| crystal | space group | system | theory | remark | result | measured |
|---|---|---|---|---|---|---|
| tetragonal GdPtPdAs2 (gadolinium platinum palladium arsenide) | P4/nmm, no. 129 | - | PBE+U | - | lattice constant a 4.447 angstrom; lattice parameter c 9.846 angstrom | - |
| alpha-Sn | Fd-3m, no. 227 | - | GGA-PBEsol | - | lattice constant a 6.523 angstrom; density ρ 5.683 g/cc; average nearest-neighbor distance 2.824 angstrom | a = 6.47 Å (alpha, 286 K), density = 5.77 g/cm³ (grey, 298 K) |
| V2TaNbO8 | C222 | -4.5% biaxial strain in the (001) plane | GGA-PBE | - | lattice constant a 5.260 angstrom; lattice parameter b 9.395 angstrom; lattice parameter c 5.771 angstrom; density ρ 5.866 g/cc; average nearest-neighbor distance 1.980 angstrom; smallest first-neighbour distance of oxygen 1.976 angstrom | - |
| hcp Hf | P63/mmc, no. 194 | -1% strain applied along the [11-20] axis | r²SCAN | - | lattice constant a 3.193 angstrom; lattice parameter c 5.045 angstrom; density ρ 13.40 g/cc; average nearest-neighbor distance 3.116 angstrom; smallest first-neighbour distance of hafnium 3.116 angstrom; d_max from Hf to its first coordination shell 3.193 angstrom | unstrained Hf (hcp, P63/mmc): density = 13.31 g/cm³; unstrained Hf (α, hcp, P63/mmc): a = 3.195, c = 5.051 Å |
| orthorhombic Re3Co5 intermetallic | Pmm2, no. 25 | +1.2% biaxial strain parallel to (010) | GGA-PBEsol | - | lattice constant a 2.640 angstrom; lattice parameter b 4.096 angstrom; lattice parameter c 9.018 angstrom; density ρ 14.53 g/cc; average nearest-neighbor distance 2.505 angstrom; smallest first-neighbour distance of rhenium 2.506 angstrom | - |
| SnSi3C4 | Pmm2 | - | GGA-PBEsol | - | lattice constant a 3.191 angstrom; lattice parameter b 6.416 angstrom; lattice parameter c 4.527 angstrom; density ρ 4.497 g/cc; average nearest-neighbor distance 1.919 angstrom | - |
| Ba2HgB2O6 | R-3m | - | GGA-PBE | - | lattice constant a 5.513 angstrom; lattice parameter c 18.38 angstrom; density ρ 6.107 g/cc; average nearest-neighbor distance 1.746 angstrom; smallest first-neighbour distance of barium 2.812 angstrom; d_max from Ba to its first coordination shell 3.231 angstrom | - |
| monoclinic Ta2W2MoN5 (tantalum tungsten molybdenum nitride) | C2, no. 5 | at p = 4 GPa | GGA-PBEsol | - | lattice constant a 6.384 angstrom; lattice parameter b 4.971 angstrom; lattice parameter c 6.411 angstrom; density ρ 14.62 g/cc; average nearest-neighbor distance 2.170 angstrom; smallest first-neighbour distance of nitrogen 2.164 angstrom | - |
| MgZnSe2 | R-3m | at 1.5 GPa | GGA-PBE | - | lattice constant a 3.822 angstrom; lattice parameter c 18.70 angstrom; density ρ 5.213 g/cc; average nearest-neighbor distance 2.688 angstrom; smallest first-neighbour distance of magnesium 2.730 angstrom; d_max from Mg to its first coordination shell 2.730 angstrom | - |
| tetragonal CaZnO2 (calcium zinc oxide) | P-4m2, no. 115 | -1.5% biaxial strain parallel to (001) | GGA-PBEsol | - | lattice constant a 3.762 angstrom; lattice parameter c 3.711 angstrom; density ρ 4.346 g/cc; average nearest-neighbor distance 2.053 angstrom; smallest first-neighbour distance of oxygen 1.997 angstrom; d_max from O to its first coordination shell 2.224 angstrom | - |
| trigonal PbGe5C2 | P3m1, no. 156 | at p = 1.5 GPa | rev-vdW-DF2 | - | lattice constant a 3.511 angstrom; lattice parameter c 27.76 angstrom; density ρ 6.660 g/cc; average nearest-neighbor distance 2.195 angstrom; smallest first-neighbour distance of carbon 1.971 angstrom; d_max from C to its first coordination shell 2.218 angstrom | - |
| Sn2SSe | Amm2 | at 1 GPa | rVV10 | - | lattice constant a 4.236 angstrom; lattice parameter b 4.217 angstrom; lattice parameter c 11.68 angstrom; density ρ 5.545 g/cc; average nearest-neighbor distance 2.690 angstrom | - |
| cubic SrZrO3 | Pm-3m, no. 221 | at p = 2.5 GPa | GGA-PBE | - | lattice constant a 4.151 angstrom; density ρ 5.268 g/cc; average nearest-neighbor distance 2.247 angstrom; smallest first-neighbour distance of oxygen 2.075 angstrom; d_max from O to its first coordination shell 2.075 angstrom; relative volume change -1.577 % | SrZrO3 (cubic perovskite, Pm-3m) at ambient pressure: a = 4.154 Å (high-temperature phase, stable above 1360 K), density = 5.48 g/cm³ (pycnometry) |
| LiYVO4 | P4/nmm | - | PBE+U | - | lattice constant a 3.758 angstrom; lattice parameter c 11.77 angstrom | - |
| tetragonal Sr2TiMnO6 (strontium titanium manganese oxide) | P4/mmm, no. 123 | +1.6% biaxial strain parallel to (001) | GGA-PBEsol | not the ground state | lattice constant a 3.919 angstrom; lattice parameter c 7.583 angstrom; density ρ 5.333 g/cc; average nearest-neighbor distance 2.073 angstrom; smallest first-neighbour distance of oxygen 1.854 angstrom; d_max from O to its first coordination shell 1.959 angstrom | - |
| tetragonal PrV4Mn4Co4 intermetallic | I4/mmm, no. 139 | - | GGA-PBE | - | lattice constant a 8.490 angstrom; lattice parameter c 4.818 angstrom | - |
| trigonal GaAlP2 (gallium aluminum phosphide) | P3m1, no. 156 | +3% strain applied along the [0001] axis | LDA | - | lattice constant a 3.801 angstrom; lattice parameter c 6.485 angstrom; density ρ 3.247 g/cc; average nearest-neighbor distance 2.352 angstrom; smallest first-neighbour distance of phosphorus 2.350 angstrom; d_max from P to its first coordination shell 2.409 angstrom | - |
| orthorhombic MoFeNi2 intermetallic | Pmmm, no. 47 | +1% biaxial strain parallel to (001) | GGA-PBEsol | - | lattice constant a 2.568 angstrom; lattice parameter b 3.709 angstrom; lattice parameter c 4.981 angstrom; density ρ 9.422 g/cc; average nearest-neighbor distance 2.454 angstrom; smallest first-neighbour distance of iron 2.490 angstrom | - |
| orthorhombic CuAlSiO4 | I212121, no. 24 | at p = 3 GPa | r²SCAN | - | lattice constant a 6.704 angstrom; lattice parameter b 6.686 angstrom; lattice parameter c 6.631 angstrom; density ρ 4.081 g/cc; average nearest-neighbor distance 1.702 angstrom; mean Al-site bond distance (CN = 4) 1.769 angstrom | - |
| rhombohedral Al4C3 | R-3m, no. 166 | +3% biaxial strain parallel to (0001) | GGA-PBEsol | - | lattice constant a 3.439 angstrom; lattice parameter c 24.77 angstrom; density ρ 2.827 g/cc; average nearest-neighbor distance 1.987 angstrom; smallest first-neighbour distance of carbon 1.919 angstrom; d_max from C to its first coordination shell 2.217 angstrom | unstrained Al4C3 (R-3m): density = 2.99 g/cm³ (theoretical density); unstrained Al4C3 (rhombohedral, R-3m): a = 3.325, c = 24.94 Å |
| tetragonal InGa2As3 (indium gallium arsenide) | I-4m2, no. 119 | +1.2% biaxial strain parallel to (001) | GGA-PBEsol | - | lattice constant a 4.149 angstrom; lattice parameter c 17.27 angstrom; density ρ 5.352 g/cc; average nearest-neighbor distance 2.503 angstrom; smallest first-neighbour distance of gallium 2.479 angstrom; d_max from Ga to its first coordination shell 2.486 angstrom | - |
| trigonal Mg2AsCl | P3m1, no. 156 | - | GGA-PBEsol | - | lattice constant a 4.032 angstrom; lattice parameter c 6.495 angstrom; density ρ 2.887 g/cc; average nearest-neighbor distance 2.532 angstrom; smallest first-neighbour distance of arsenic 2.584 angstrom; d_max from As to its first coordination shell 2.675 angstrom | - |
| rhombohedral CdZn4S5 (cadmium zinc sulfide) | R3m, no. 160 | - | r²SCAN | - | lattice constant a 3.865 angstrom; lattice parameter c 47.90 angstrom; density ρ 4.296 g/cc; average nearest-neighbor distance 2.348 angstrom | - |
| monoclinic SnSi4CGe4 | Cm, no. 8 | +0.8% biaxial strain parallel to (001) | r²SCAN | - | lattice constant a 12.90 angstrom; lattice parameter b 3.824 angstrom; lattice parameter c 9.370 angstrom; density ρ 4.422 g/cc; average nearest-neighbor distance 2.245 angstrom; smallest first-neighbour distance of tin 2.250 angstrom | - |
| trigonal MgGeN2 | P3m1, no. 156 | +2% biaxial strain parallel to (0001) | GGA-PBEsol | - | lattice constant a 3.273 angstrom; lattice parameter c 5.316 angstrom; density ρ 4.206 g/cc; average nearest-neighbor distance 1.890 angstrom; smallest first-neighbour distance of germanium 1.765 angstrom; d_max from Ge to its first coordination shell 1.765 angstrom | unstrained MgGeN2 (Pna21): density = 4.41 g/cm³ (X-ray density, X-ray powder diffraction) |
| TmFe6Ge4Si2 | Cmcm | - | GGA-PBE | - | lattice constant a 8.100 angstrom; lattice parameter b 17.28 angstrom; lattice parameter c 5.001 angstrom | - |
| monoclinic MnNbO2S2 | Pm, no. 6 | at p = 8 GPa | GGA-PBEsol | - | lattice constant a 5.013 angstrom; lattice parameter b 3.032 angstrom; lattice parameter c 5.176 angstrom; density ρ 5.150 g/cc; average nearest-neighbor distance 2.017 angstrom | - |
| tetragonal HfTiS4 (hafnium titanium sulfide) | I-4m2, no. 119 | - | r²SCAN | - | lattice constant a 4.937 angstrom; lattice parameter c 10.75 angstrom; density ρ 4.492 g/cc; average nearest-neighbor distance 2.437 angstrom; smallest first-neighbour distance of sulfur 2.395 angstrom; d_max from S to its first coordination shell 2.502 angstrom | - |
| trigonal ZrWC (zirconium tungsten carbide) | P3m1, no. 156 | - | r²SCAN | - | lattice constant a 3.139 angstrom; lattice parameter c 5.070 angstrom; density ρ 11.02 g/cc; average nearest-neighbor distance 2.196 angstrom; smallest first-neighbour distance of tungsten 2.150 angstrom; d_max from W to its first coordination shell 2.150 angstrom | - |
| trigonal InGaAs2 (indium gallium arsenide) | P3m1, no. 156 | - | GGA-PBEsol | - | lattice constant a 4.139 angstrom; lattice parameter c 20.56 angstrom; density ρ 5.461 g/cc; average nearest-neighbor distance 2.512 angstrom; minimum distance from Ga to any other atom 2.457 angstrom | - |
| AlB5N3P3 | Amm2 | at 6 GPa | PBE+D3(BJ) | - | lattice constant a 5.778 angstrom; lattice parameter b 2.763 angstrom; lattice parameter c 16.04 angstrom; density ρ 2.801 g/cc; average nearest-neighbor distance 1.607 angstrom; smallest first-neighbour distance of phosphorus 1.749 angstrom | - |
| CoAu2Ag | C2/m | +1.6% uniaxial strain along [100] | GGA-PBEsol | - | lattice constant a 9.274 angstrom; lattice parameter b 2.766 angstrom; lattice parameter c 4.946 angstrom; density ρ 14.99 g/cc; average nearest-neighbor distance 2.700 angstrom; smallest first-neighbour distance of cobalt 2.679 angstrom | - |